Computed values

When a surface W atom (bonded to 10 W, and to Hf of the adsorbate; 0.1 Å below the adsorbate-free surface's top heavy atom) beside intact adsorbed HfF4 on bare (110)-oriented tungsten surface (θ = 0.88 nm⁻²) is calculated with PBEsol ΔSCF on r2SCAN+rVV10 geometries (remark: its lab check passed, but had no case like this), the W 4f7/2 core-level binding energy relative to E_F (calibrated against one experimental peak) is 30.80 eV and the W 4f7/2 core-level shift with respect to the substrate line is -0.59 eV.